Calculated properties

1. amorphous InGaZnO4 with 6.9 OH groups/nm², In atom (in C5H8InO3; bonded to 3 O, and to 3 O of the surface) of the adsorbed product of the step O-In(acac)2* + H2O → O-In(OH)(acac)* + Hacac (earlier: In(acac)3 binds at O-H and loses acac as Hacac), 0.86 nm⁻² coverage: r2SCAN ΔSCF on r2SCAN+rVV10 geometries (remark: its lab check passed, but had no case like this; one small patch, and a learned potential made the glass; the surface is metastable, as it has a lower form; its calibration, in a metal, may not carry over; the product may have lower forms) In 3d5/2 BE (vs. E_vac of the adsorbate-free surface, one-point calibration to experiment) 449.19 eV
2. bare InAs(110) surface, surface In atom (bonded to 3 As, and to F of the adsorbate; 0.4 Å below the adsorbate-free surface's top heavy atom) beside the adsorbed product of the step WF6 → WF5* + F*, 0.64 nm⁻² coverage: r2SCAN ΔSCF on r2SCAN+rVV10 geometries (remark: its lab check passed, but had no case like this; its calibration, in a metal, may not carry over; the product may have lower forms) In 3d5/2 BE (vs. E_vac of the adsorbate-free surface, one-point calibration to experiment) 448.95 eV
3. bare In0.5Ga0.5As(110), surface In atom (bonded to 3 As, and to I of the adsorbate; 0.3 Å below the adsorbate-free surface's top heavy atom) beside reacted SiH2I2 (split into H2ISi (on As) and I (on In)), coverage 0.69 per nm²: HSE06 ΔSCF on r2SCAN+rVV10 geometries (remark: its lab check passed, but had no case like this; the alloy is an ordered stand-in; its calibration, in a metal, may not carry over; other products may be lower) In 3d5/2 BE (vs. E_vac of the adsorbate-free surface, one-point calibration to experiment) 449.21 eV
4. hydroxylated bixbyite In2O3(111) surface with 3.4 bridging OH groups per nm², surface In atom (bonded to 5 O, and to N of the adsorbate; 1.6 Å below the adsorbate-free surface's top heavy atom) beside the adsorbed product of the step O-H* + SiH(NMe2)3 → O-SiH(NMe2)2* + HNMe2, 0.56 nm⁻² coverage: r2SCAN ΔSCF on r2SCAN+rVV10 geometries (remark: its lab check passed, but had no case like this; its calibration, in a metal, may not carry over; the product may have lower forms) In 3d5/2 BE (vs. E_vac of the adsorbate-free surface, one-point calibration to experiment) 448.50 eV
5. OCH3-functionalized α-cristobalite SiO2(101) (4.9 groups/nm²), In atom (in C2H6In; bonded to 2 C, and to O of the surface) of reacted InMe3 (split into C2H6In (on O) and C2H6 (with CH3 from the slab, with no bond to the surface)), 0.61 nm⁻² coverage: HSE06 ΔSCF on r2SCAN+rVV10 geometries (remark: its lab check passed, but had no case like this; its calibration, in a metal, may not carry over; other products may be lower) In 3d5/2 BE (vs. E_vac of the adsorbate-free surface, one-point calibration to experiment) 449.59 eV